Computed values

r²SCAN+U predicts that La₂FeSnO₆ (space group R3̄) has a ρ_calc of 6.91 g/cm^3.
DFT (r2SCAN) predicts that Zn₂Ga₄Al (space group R3̄m) has a ρ_calc of 6.11 g/cm^3.
r²SCAN+rVV10 gives CsScSnCl6 (space group P312) (remark: elastically unstable) a ρ_calc of 2.70 g/cm^3.
DFT (r2SCAN) predicts that ordered Hf₀.₅Zr₀.₅Nb (space group Cmm2) has a ρ_calc of 9.31 g/cm^3.
r²SCAN+U gives MnSb₂O₆Te (space group C2/c) a ρ_calc of 5.80 g/cm^3.
DFT (r2SCAN) gives Co₃Al (space group Fm3̄m) a ρ_calc of 7.48 g/cm^3.
r²SCAN+U gives AgCuMnF₆ (space group P4₂nm) a ρ_calc of 4.90 g/cm^3.
DFT (r2SCAN) gives Sr₃O(CO₄) (space group I4/mcm) a ρ_calc of 5.06 g/cm^3.
DFT (r2SCAN) predicts that MgIn₃Ga₃ (space group R3̄) (remark: elastically unstable) has a ρ_calc of 6.32 g/cm^3.
DFT (r2SCAN) predicts that Fe₁₃Ge₃ (space group Pm3̄m) has a ρ_calc of 8.14 g/cm^3.
DFT (r2SCAN) gives MnNiPtGa (space group F4̄3m) (remark: elastically unstable) a ρ_calc of 11.6 g/cm^3.
DFT (r2SCAN) gives MoIr2Zn2 (space group Cmmm) (remark: elastically unstable) a ρ_calc of 13.7 g/cm^3.
r²SCAN+U gives FeF2 (space group Pbcn) a ρ_calc of 4.25 g/cm^3. Experiment gives FeF2 (rutile, P42/mnm) a density of 4.28 g/cm³.
DFT (r2SCAN) gives Sr₄F₉ (space group I4/mmm) a ρ_calc of 4.39 g/cm^3.
DFT (r2SCAN) gives Cr₃Mn (space group Immm) (remark: elastically unstable) a ρ_calc of 6.43 g/cm^3.
DFT (r2SCAN) predicts that EuPt₂As₂ (space group P4/nmm) has a ρ_calc of 11.8 g/cm^3.
r²SCAN+rVV10 predicts that C₁₇H₁₁CoN₃O₄ (space group Pc) has a ρ_calc of 1.77 g/cm^3.
DFT (r2SCAN) predicts that Y₂Ag₄Al₃ (space group Fmmm) (remark: elastically unstable) has a ρ_calc of 6.66 g/cm^3.
r²SCAN+U predicts that La2Ti3VO10 (space group C222) has a ρ_calc of 5.53 g/cm^3.
r²SCAN+rVV10 gives BaHgGeS4 (space group Ama2) a ρ_calc of 4.83 g/cm^3.
DFT (r2SCAN) gives Na₂H₂P₂O₇ (space group Fddd) a ρ_calc of 2.58 g/cm^3.
DFT (r2SCAN) predicts that Fe₂Al (space group I4₁/amd) (remark: elastically unstable) has a ρ_calc of 6.16 g/cm^3.
DFT (r2SCAN) gives KLiTiO₃ (space group Cmcm) a ρ_calc of 3.14 g/cm^3.
DFT (r2SCAN) predicts that Ba₄YBi₃O₁₂ (space group Im3̄m) has a ρ_calc of 7.40 g/cm^3.
DFT (r2SCAN) predicts that Ca₂Ga₇Ge (space group P4̄m2) (remark: elastically unstable) has a ρ_calc of 5.27 g/cm^3.
DFT (r2SCAN) predicts that Ba₃PtO₆ (space group C2/m) (remark: elastically unstable) has a ρ_calc of 6.93 g/cm^3.
DFT (r2SCAN) predicts that Co₂NiPt₉ (space group P4/mmm) has a ρ_calc of 18.6 g/cm^3.
DFT (r2SCAN) predicts that Ti6GaSb (space group Amm2) has a ρ_calc of 5.82 g/cm^3.
r²SCAN+rVV10 gives Bi2O2Se (space group C2/c) a ρ_calc of 8.93 g/cm^3.
r²SCAN+U gives KFe₂Mo₂O₁₀H₃ (space group C2/m) a ρ_calc of 3.76 g/cm^3.
DFT (r2SCAN) gives InGaSn (space group Fmmm) (remark: elastically unstable) a ρ_calc of 6.95 g/cm^3.
DFT (r2SCAN) predicts that Sr₂BiScO₆ (space group R3̄) has a ρ_calc of 6.30 g/cm^3.